Task: estimate the r2SCAN meta-GGA result for MnNb2Ge (Ama2) (remark: doubtful: a missing or small moment may come from starting with too little spin, or none).
Answer: density of states N(E) averaged over approximately EF ± 0.4 eV 0.566 states/eV per atom, polycrystalline shear modulus in the Voigt-Reuss-Hill approximation 95.32 GPa, Hill-averaged Young's modulus 247.2 GPa, largest normal-mode wavenumber at the simulation cell's Brillouin-zone center 326.7 cm⁻¹ and alloy formation enthalpy from the Pm3̄n parent compounds Mn₃Ge and Nb₃Ge 100.3 meV/atom

Task: estimate the HSE06 hybrid DFT result for a neutral missing phosphorus atom in EuAgP (P6₃/mmc) (24 atoms per supercell).
Answer: density of states N(E) averaged over approximately EF ± 0.4 eV 0.177 states/eV per atom, spin polarization P close to the Fermi level 46.87 %, total spin moment per cell 56.66 μB and largest atomic spin magnetic moment 6.972 μB

Task: estimate the r²SCAN+SOC result for LaPd₄Ge₂ (P4₂/mnm).
Answer: density of states N(E) averaged over approximately EF ± 0.4 eV 0.522 states/eV per atom

Task: estimate the r²SCAN+rVV10 result for tin replacing gallium in Fe₆Ga₂B (P31m) (1 of 6 replaced).
Answer: density of states N(E) averaged over approximately EF ± 0.4 eV 0.491 states/eV per atom, spin polarization P close to the Fermi level -60.05 %, total spin moment per cell 44.52 μB and largest atomic spin magnetic moment 2.751 μB

Q: What does DFT (PBEsol) give for Cu substituting for Pd (next to 6 Ca and 3 Sn) in CaPdSn (P31m) (1 in 9)?
A: The density of states N(E) averaged over approximately EF ± 0.4 eV is 0.508 states/eV per atom.

Task: estimate the HSE06 hybrid DFT result for Ru₄Pt₂CoNiAl₈ (I4/mmm) (remark: doubtful).
Answer: density of states N(E) averaged over approximately EF ± 0.4 eV 0.183 states/eV per atom, spin polarization P close to the Fermi level -10.15 % and largest atomic spin magnetic moment 1.552 μB

Task: estimate the WC result for oxygen replacing boron in SrRh₂B₂ (Fddd) (1 of 12 replaced).
Answer: density of states N(E) averaged over approximately EF ± 0.4 eV 0.291 states/eV per atom

Task: estimate the DFT-LDA result for Sn substituting for Ge (site 1 of 2) in Ge3Te4 (R-3m) (1 in 12).
Answer: density of states N(E) averaged over approximately EF ± 0.4 eV 0.538 states/eV per atom